Calculated properties

Q: What does PBEsol+DMFT give for Co4CO (Fdd2)?
A: The largest persistent d-electron local moment in the paramagnet is 0.880 Bohr magnetons, the largest instantaneous d-shell magnetic moment is 1.657 Bohr magnetons and the quasiparticle mass renormalization is 2.225.

Task: estimate the PBEsol+DMFT result for MnFeIr₂Co₂In₂ (P-4m2) (P-4m2 ordering, 100% unlike pairs).
Answer: largest persistent d-electron local moment in the paramagnet 3.815 Bohr magnetons and largest instantaneous d-shell magnetic moment 3.941 Bohr magnetons

Task: estimate the PBEsol+DMFT result for NbAg₅ (P4/mmm).
Answer: largest persistent d-electron local moment in the paramagnet 0.197 Bohr magnetons, largest instantaneous d-shell magnetic moment 1.801 Bohr magnetons and quasiparticle mass renormalization 1.093

Task: estimate the PBEsol+DMFT result for SrNiPdSi (P-6m2).
Answer: largest persistent d-electron local moment in the paramagnet 0.063 Bohr magnetons, largest instantaneous d-shell magnetic moment 0.939 Bohr magnetons and quasiparticle mass renormalization 1.135

Task: estimate the PBEsol+DMFT result for Sr₂FeMoO₆ (P4/mmm) (P4/mmm ordering, 33% unlike pairs).
Answer: largest persistent d-electron local moment in the paramagnet 4.282 Bohr magnetons and largest instantaneous d-shell magnetic moment 4.368 Bohr magnetons

Task: estimate the PBEsol+DMFT result for Nb6InSn (Pm-3).
Answer: largest persistent d-electron local moment in the paramagnet 0.198 Bohr magnetons, largest instantaneous d-shell magnetic moment 1.751 Bohr magnetons and quasiparticle mass renormalization 1.147

Q: What does PBEsol+DMFT give for CaCu₃O₄ (Pm-3n)?
A: The largest persistent d-electron local moment in the paramagnet is 0.807 Bohr magnetons and the largest instantaneous d-shell magnetic moment is 0.928 Bohr magnetons.

Task: estimate the PBEsol+DMFT result for TiMnPtIn (F-43m).
Answer: largest persistent d-electron local moment in the paramagnet 3.293 Bohr magnetons and largest instantaneous d-shell magnetic moment 3.467 Bohr magnetons

Q: What does PBEsol+DMFT give for YFeIn (C2/m) (under 2 GPa)?
A: The largest persistent d-electron local moment in the paramagnet is 0.644 Bohr magnetons, the largest instantaneous d-shell magnetic moment is 1.865 Bohr magnetons and the quasiparticle mass renormalization is 1.767.

Task: estimate the PBEsol+DMFT result for CaCoAgSi2 (I-4m2) (on the lattice of CaCoCuSi2).
Answer: largest persistent d-electron local moment in the paramagnet 0.431 Bohr magnetons, largest instantaneous d-shell magnetic moment 1.415 Bohr magnetons and quasiparticle mass renormalization 1.491

Task: estimate the PBEsol+DMFT result for VSnO₄ (Pmn2₁).
Answer: largest persistent d-electron local moment in the paramagnet 0.969 Bohr magnetons and largest instantaneous d-shell magnetic moment 1.548 Bohr magnetons

Q: What does PBEsol+DMFT give for NiOF₃ (C2/m) (uniaxially strained by -1.6% along [010])?
A: The largest persistent d-electron local moment in the paramagnet is 1.862 Bohr magnetons and the largest instantaneous d-shell magnetic moment is 1.897 Bohr magnetons.

Task: estimate the PBEsol+DMFT result for MnPd₆Au₂ (C2/m).
Answer: largest persistent d-electron local moment in the paramagnet 4.128 Bohr magnetons and largest instantaneous d-shell magnetic moment 4.204 Bohr magnetons

Task: estimate the PBEsol+DMFT result for Ca2V3O8 (C2/m) (+1.5% biaxial strain in the (001) plane).
Answer: largest persistent d-electron local moment in the paramagnet 0.995 Bohr magnetons and largest instantaneous d-shell magnetic moment 1.564 Bohr magnetons

Q: What does PBEsol+DMFT give for MnFe6Ge (P-6m2) (+1.2% uniaxial strain along [11-20])?
A: The largest persistent d-electron local moment in the paramagnet is 3.074 Bohr magnetons and the largest instantaneous d-shell magnetic moment is 3.362 Bohr magnetons.

Q: What does PBEsol+DMFT give for HfNi₄Cd (F-43m)?
A: The largest persistent d-electron local moment in the paramagnet is 0.081 Bohr magnetons, the largest instantaneous d-shell magnetic moment is 1.004 Bohr magnetons and the quasiparticle mass renormalization is 1.422.